When BrCl (space group No. 63) is calculated with r2SCAN+rVV10 shifted to the HSE06 gap, the refractive index at 589 nm (along a) is 1.66, the refractive index at 589 nm (along b) is 2.36 and the refractive index at 589 nm (along c) is 3.13. When Ce₂LaLiN₄ (space group No. 63) is calculated with r2SCAN shifted to the HSE06 gap, the refractive index at 589 nm (along a) is 3.46, the refractive index at 589 nm (along b) is 3.42 and the refractive index at 589 nm (along c) is 3.24. When C₁₆H₁₄N₄O₃S (space group No. 2) is calculated with r2SCAN+rVV10 shifted to the HSE06 gap, the refractive index at 589 nm (nearly perpendicular to the bc plane) is 1.60, the refractive index at 589 nm (at 42° from c) is 1.94 and the refractive index at 589 nm (at 45° from b) is 2.21. We ran r2SCAN+rVV10 shifted to the HSE06 gap on ScAgCaTe₃ (space group No. 11) and found that its refractive index at 589 nm (at 38° from c) is 3.65, its refractive index at 589 nm (along b) is 3.75 and its refractive index at 589 nm (at 52° from a) is 3.84. We ran r2SCAN shifted to the HSE06 gap on Ga₃AgAs₂Se₂ (space group No. 115) and found that its refractive index at 589 nm (across c) is 3.15 and its refractive index at 589 nm (along c) is 3.41. When NiV₂O₁₀Se₂ (space group No. 2) is calculated with r2SCAN+U shifted to the HSE06 gap, the refractive index at 589 nm (at 45° from a) is 2.18, the refractive index at 589 nm (at 21° from c) is 2.43 and the refractive index at 589 nm (at 32° from b) is 2.48. We ran r2SCAN shifted to the HSE06 gap on ThAlSbO₆ (space group No. 149) and found that its refractive index at 589 nm (across c) is 1.90 and its refractive index at 589 nm (along c) is 1.89. When VNa₂Cs₃F₉ (space group No. 12) is calculated with r2SCAN+U shifted to the HSE06 gap, the refractive index at 589 nm (at 16° from a) is 1.52, the refractive index at 589 nm (along b) is 1.53 and the refractive index at 589 nm (at 16° from c) is 1.53. When Cs3V5O14 (space group P31m) is calculated with r2SCAN shifted to the HSE06 gap, the refractive index at 589 nm (across c) is 2.15 and the refractive index at 589 nm (along c) is 1.99. We ran r2SCAN+rVV10 shifted to the HSE06 gap on β-GaSe and found that its refractive index at 589 nm (across c) is 2.88 and its refractive index at 589 nm (along c) is 2.92. In the lab, GaSe (phase not stated) shows a refractive index of 2.8768 (at 1060 nm, in the basal plane) and a refractive index of 2.57 (single crystal, at 1060 nm, along c, 293 K). We ran r2SCAN+U shifted to the HSE06 gap on PaMnCa₂O₆ (space group No. 14) and found that its refractive index at 589 nm (at 54° from c) is 1.99, its refractive index at 589 nm (along b) is 2.08 and its refractive index at 589 nm (at 24° from a) is 2.10. We ran r2SCAN shifted to the HSE06 gap on Pr2ZnPdO6 (space group P21/c) and found that its refractive index at 589 nm (at 59° from c) is 2.58, its refractive index at 589 nm (at 23° from a) is 2.62 and its refractive index at 589 nm (along b) is 2.63. We ran r2SCAN shifted to the HSE06 gap on SrNbF6 (space group R-3m) and found that its refractive index at 589 nm (across c) is 1.43 and its refractive index at 589 nm (along c) is 1.42. We ran r2SCAN+U shifted to the HSE06 gap on Co₄CdO₈ (space group No. 12) and found that its refractive index at 589 nm (nearly perpendicular to the ab plane) is 2.35, its refractive index at 589 nm (along b) is 2.84 and its refractive index at 589 nm (at 4° from a) is 2.91. We ran r2SCAN+U shifted to the HSE06 gap on Nb₂CrMg₂O₈ (space group No. 15) and found that its refractive index at 589 nm (at 28° from c) is 2.34, its refractive index at 589 nm (at 28° from a) is 2.83 and its refractive index at 589 nm (along b) is 3.51. We ran r2SCAN shifted to the HSE06 gap on Rb₃CoC₆N₆ (space group No. 14) and found that its refractive index at 589 nm (along b) is 1.59, its refractive index at 589 nm (at 14° from c) is 1.60 and its refractive index at 589 nm (at 32° from a) is 1.60. When CuLaSrSe₃ (space group No. 63) is calculated with r2SCAN+rVV10 shifted to the HSE06 gap, the refractive index at 589 nm (along a) is 2.78, the refractive index at 589 nm (along b) is 2.71 and the refractive index at 589 nm (along c) is 2.79. We ran r2SCAN+rVV10 shifted to the HSE06 gap on C₈HKN₄O₂ (space group No. 14) and found that its refractive index at 589 nm (at 33° from a) is 1.54, its refractive index at 589 nm (along b) is 2.17 and its refractive index at 589 nm (at 27° from c) is 2.88. When AgCeRbSe₃ (space group No. 63) is calculated with r2SCAN+rVV10 shifted to the HSE06 gap, the refractive index at 589 nm (along a) is 3.69, the refractive index at 589 nm (along b) is 2.75 and the refractive index at 589 nm (along c) is 3.84. When InMgLaTe₃ (space group No. 63) is calculated with r2SCAN+rVV10 shifted to the HSE06 gap, the refractive index at 589 nm (along a) is 3.60, the refractive index at 589 nm (along b) is 3.47 and the refractive index at 589 nm (along c) is 3.34. When GaNiLa₂Se₅ (space group No. 36) is calculated with r2SCAN shifted to the HSE06 gap, the refractive index at 589 nm (along a) is 3.17, the refractive index at 589 nm (along b) is 3.13 and the refractive index at 589 nm (along c) is 3.32. We ran r2SCAN shifted to the HSE06 gap on OsNaTeO₆ (space group No. 149) and found that its refractive index at 589 nm (across c) is 2.62 and its refractive index at 589 nm (along c) is 1.96. We ran r2SCAN+U+rVV10 shifted to the HSE06 gap on C3H8MnN2O6 (space group Pna21) and found that its refractive index at 589 nm (along a) is 1.56, its refractive index at 589 nm (along b) is 1.58 and its refractive index at 589 nm (along c) is 1.55. When NpYLi₂F₈ (space group No. 82) is calculated with r2SCAN shifted to the HSE06 gap, the refractive index at 589 nm (across c) is 1.52 and the refractive index at 589 nm (along c) is 1.54. We ran r2SCAN+rVV10 shifted to the HSE06 gap on ReCs₂I₄Br₂ (space group No. 12) and found that its refractive index at 589 nm (at 27° from a) is 2.24, its refractive index at 589 nm (at 42° from c) is 2.40 and its refractive index at 589 nm (along b) is 2.53. When Cu₂YSrBaTlO₇ (space group No. 6) is calculated with r2SCAN shifted to the HSE06 gap, the refractive index at 589 nm (along c) is 2.31, the refractive index at 589 nm (along a) is 2.59 and the refractive index at 589 nm (along b) is 2.60. We ran r2SCAN shifted to the HSE06 gap on InPO4 (space group I41/amd) and found that its refractive index at 589 nm (across c) is 1.75 and its refractive index at 589 nm (along c) is 1.81. In the lab, InPO4 (orthorhombic, Cmcm) shows a refractive index of 1.608 (least principal value) and a refractive index of 1.623 (greatest principal value). When BiTeO₃F (space group No. 11) is calculated with r2SCAN shifted to the HSE06 gap, the refractive index at 589 nm (along a) is 1.85, the refractive index at 589 nm (perpendicular to the ab plane) is 2.02 and the refractive index at 589 nm (along b) is 2.04. We ran r2SCAN shifted to the HSE06 gap on LiNO₃ (space group No. 167) and found that its refractive index at 589 nm (across c) is 1.82 and its refractive index at 589 nm (along c) is 1.43. As measured, it has a refractive index of 1.735 (at 589 nm, in the basal plane) and a refractive index of 1.435 (at 589 nm, along c). We ran r2SCAN shifted to the HSE06 gap on PbH₂F₄ (space group No. 70) and found that its refractive index at 589 nm (along a) is 1.61, its refractive index at 589 nm (along b) is 1.60 and its refractive index at 589 nm (along c) is 1.57. We ran r2SCAN shifted to the HSE06 gap on CrCa₄N₄ (space group No. 62) and found that its refractive index at 589 nm (along a) is 2.52, its refractive index at 589 nm (along b) is 2.64 and its refractive index at 589 nm (along c) is 2.54. When Nb₂CoCa₃O₉ (space group No. 14) is calculated with r2SCAN+U shifted to the HSE06 gap, the refractive index at 589 nm (at 15° from c) is 2.19, the refractive index at 589 nm (along b) is 2.21 and the refractive index at 589 nm (at 19° from a) is 2.22.